DFT results

| Compound | Space group | Functional | Frequency ω of the strongest infrared-active mode [cm^-1] | Intensity of the strongest IR band [km/mol] | IR intensity summed over all modes [km/mol] | Maximum polar LO phonon wavenumber [cm^-1] |
|---|---|---|---|---|---|---|
| BaV6O11 | No. 63 | r²SCAN+U and HSE06 | 386 | 3130 | 19694 | 740 |